When palladium incorporated on the yttrium sublattice in monoclinic Al3YN4 in Cm, #8 (an ordered alloy) is calculated with r2SCAN with HSE06 band edges (remark: less sure for a partly filled d or f shell; the host's gap may be too narrow), the (2-/-) level relative to the valence band maximum is 2.97 eV and the (2-/-) level's depth below the conduction band minimum is 0.74 eV.
We ran hybrid DFT (HSE06) on a titanium interstitial defect in cubic ordered In0.25Al0.75As in P-43m, #215 (an ordered alloy) (remark: a lower state may be missing; less sure for a partly filled d or f shell; this method missed its lab check) and found that its (+/2+) level relative to the valence band maximum is 0.78 eV and its (+/2+) level's depth below the conduction band minimum is 1.37 eV.
We ran HISS on a pair made of fluorine incorporated on the oxygen sublattice and a vacancy on the oxygen sublattice in sapphire (Al2O3) (net spin 0 μB at charge +3 and 1 μB at charge +2, in a metastable form at charge +2) (remark: the pair isn't bound at some charges; this method missed its lab check) and found that its (2+/3+) level relative to the valence band maximum is 4.44 eV and its (2+/3+) level's depth below the conduction band minimum is 5.01 eV.
We ran hybrid DFT (HSE06) on a pair made of beryllium incorporated on the gallium sublattice and a vacancy on the gallium sublattice in GaN (net spin 3 μB at charge -1 and 2 μB at charge -2, in a metastable form at charge -2) (remark: the spin is unsure) and found that its (2-/-) level relative to the valence band maximum is 1.74 eV and its (2-/-) level's depth below the conduction band minimum is 1.47 eV.
We ran DD-r2SCAN on manganese incorporated on the aluminum sublattice in AlN (net spin 3 μB at charge +1 and 4 μB at charge 0) and found that its (0/+) level relative to the valence band maximum is 1.61 eV and its (0/+) level's depth below the conduction band minimum is 5.03 eV.
We ran hybrid DFT (HSE06) on nitrogen incorporated on the oxygen sublattice in orthorhombic HfO2 in Pca2_1, #29 (on the O site with 4 Hf neighbours at a mean 2.18 Å, net spin 1 μB at charge 0 and 0 μB at charge -1, in a metastable form at charge 0) and found that its (-/0) level relative to the valence band maximum is 1.59 eV and its (-/0) level's depth below the conduction band minimum is 4.49 eV.
When a pair made of titanium incorporated on the silicon sublattice and a native carbon interstitial in 4H-SiC (in its lowest form at each charge) is calculated with hybrid DFT (HSE06) (remark: not checked against measurements), the (-/0) level relative to the valence band maximum is 2.24 eV, the pressure coefficient of the (0/-1) charge transition level with respect to the valence band edge is 12 meV/GPa and the pressure derivative of the (0/-1) level depth below the conduction-band minimum is -10 meV/GPa.
When nickel incorporated on the yttrium sublattice in cubic Y2O3 in Ia-3, #206 (on the Y site with 6 O neighbours at a mean 2.28 Å, net spin 2 μB at charge -1 and 1 μB at charge -2, in a metastable form at charge -2) is calculated with hybrid DFT (HSE06), the (2-/-) level relative to the valence band maximum is 4.79 eV and the (2-/-) level's depth below the conduction band minimum is 0.87 eV.
When a pair made of aluminum incorporated on the gallium sublattice and a vacancy on the zinc sublattice in monoclinic ZnGaInO4 in P2/m, #10 (with its cations ordered, net spin 1 μB at charge -1 and 0 μB at charge -2) is calculated with hybrid DFT (HSE06) (remark: one charge is never the lowest (negative U)), the (2-/-) level relative to the valence band maximum is 1.13 eV and the (2-/-) level's depth below the conduction band minimum is 1.89 eV.
We ran DD-RSH-CAM on a phosphorus interstitial defect in orthorhombic Sb2Se3 (remark: a lower state may be missing; this method missed its lab check) and found that its (+/3+) level relative to the valence band maximum is 0.74 eV, its (+/3+) level's depth below the conduction band minimum is 0.64 eV, its (-/+) level relative to the valence band maximum is 0.74 eV and its (-/+) level's depth below the conduction band minimum is 0.63 eV.
We ran HISS on a pair made of boron at a substitutional site and sulfur at a substitutional site in Ge (net spin 0 μB at charge +1 and 1 μB at charge 0) (remark: this method missed its lab check) and found that its (0/+) level relative to the valence band maximum is 0.52 eV and its (0/+) level's depth below the conduction band minimum is 0.54 eV.
When interstitial Au in monoclinic As2Se3 in P21/c is calculated with G₀W₀@r2SCAN + r2SCAN+rVV10 relaxation energies (remark: a lower state may be missing; spin-orbit coupling matters here, and is left out; less sure for a partly filled d or f shell; a charge may not be stable; an unsure finite-size correction; not converged with the cell's size; not checked against measurements), the (2+/3+) level relative to the valence band maximum is -0.02 eV.
When copper incorporated on the zinc sublattice in ZnSe (net spin 1 μB at charge 0 and 0 μB at charge -1) is calculated with HISS (remark: this method missed its lab check), the (-/0) level relative to the valence band maximum is 0.72 eV and the (-/0) level's depth below the conduction band minimum is 2.14 eV. Experiment gives ZnSe (F-43m) a defect level above the valence band of 0.6 eV (for Cu, acceptor, Zn site) and a defect level below the conduction band of 1.98 eV (single crystal, for Cu, acceptor, Cu on Zn site, singly negative to neutral).
When iridium interstitial in amorphous HfSiO4 (mean over cells' lowest sites) is calculated with HSE06 on r2SCAN geometries (remark: not checked against measurements; a learned potential made the glass), the (-/+) level relative to the valence band maximum is 3.55 eV.
When an argon interstitial defect in ordered Hf0.5Zr0.5O2 in P2_1, #4 (an ordered alloy) is calculated with r2SCAN with HSE06 band edges (remark: the carriers may be the host's own; a lower state may be missing; the guest may have taken a host atom's site; the host's gap may be too narrow; the carriers probably lie mostly on the host's atoms), the (0/2+) level relative to the valence band maximum is 1.66 eV and the (0/2+) level's depth below the conduction band minimum is 4.05 eV.
When Be on Ga's site next to Zn on Ga's site in beta-Ga2O3 in C2/m (in its lowest form at each charge) is calculated with DFT (r2SCAN) (remark: not checked against measurements), the (-/0) level relative to the valence band maximum is 0.32 eV, the pressure coefficient of the (0/-1) charge transition level with respect to the valence band edge is -26 meV/GPa and the pressure derivative of the (0/-1) level depth below the conduction-band minimum is 71 meV/GPa.
We ran DFT (r2SCAN) on a pair made of selenium at a substitutional site and tellurium at a substitutional site in Si (net spin 0 μB at charge +2 and 1 μB at charge +1) (remark: this method missed its lab check) and found that its (+/2+) level relative to the valence band maximum is 0.43 eV and its (+/2+) level's depth below the conduction band minimum is 0.35 eV.
We ran HSE06 + a hydrogenic model with r2SCAN's band mass on antimony incorporated on the lead sublattice in B1 PbSe (remark: spin-orbit coupling matters here, and is left out; this method missed its lab check) and found that its (0/+) level relative to the valence band maximum is 0.72 eV and its (0/+) level's depth below the conduction band minimum is 0.00 eV.
When Pd on Al's site in InAlP2 in P-4m2 is calculated with r2SCAN with HSE06 band edges (remark: less sure for a partly filled d or f shell), the (0/+) level relative to the valence band maximum is 0.42 eV, the (0/+) level's depth below the conduction band minimum is 1.85 eV, the (-/0) level relative to the valence band maximum is 0.90 eV, the (-/0) level's depth below the conduction band minimum is 1.37 eV, the (2-/-) level relative to the valence band maximum is 1.65 eV and the (2-/-) level's depth below the conduction band minimum is 0.61 eV.
We ran DFT (r2SCAN) on vanadium incorporated on the lanthanum sublattice in hexagonal La2O3 in P-3m1, #164 (net spin 2 μB at charge 0 and 3 μB at charge -1) (remark: this method missed its lab check) and found that its (-/0) level relative to the valence band maximum is 3.70 eV and its (-/0) level's depth below the conduction band minimum is 0.53 eV.
When a boron interstitial defect in cubic ordered AlSb0.75As0.25 in P-43m, #215 (an ordered alloy) is calculated with hybrid DFT (HSE06) (remark: a lower state may be missing; spin-orbit coupling matters here, and is left out; a charge may not be stable; this method missed its lab check), the (0/+) level relative to the valence band maximum is 1.00 eV, the (0/+) level's depth below the conduction band minimum is 0.42 eV, the (-/0) level relative to the valence band maximum is 1.01 eV and the (-/0) level's depth below the conduction band minimum is 0.41 eV.
We ran r2SCAN with HSE06 band edges on palladium incorporated on the indium sublattice in InN (remark: an unsure finite-size correction; less sure for a partly filled d or f shell; a lower state may be missing; this method missed its lab check) and found that its (+/3+) level relative to the valence band maximum is 0.37 eV and its (+/3+) level's depth below the conduction band minimum is 0.31 eV.
We ran hybrid DFT (HSE06) on gallium on the arsenic site in GaAs (net spin 3 μB at charge +1 and 2 μB at charge 0) (remark: the spin is unsure) and found that its (0/+) level relative to the valence band maximum is 0.11 eV and its (0/+) level's depth below the conduction band minimum is 1.24 eV.
We ran r2SCAN with HSE06 band edges on a manganese interstitial defect in ferroelectric Ta2Bi2SrO9 (remark: a lower state may be missing; less sure for a partly filled d or f shell; the host's gap is unsure) and found that its (+/2+) level relative to the valence band maximum is 3.36 eV and its (+/2+) level's depth below the conduction band minimum is 0.40 eV.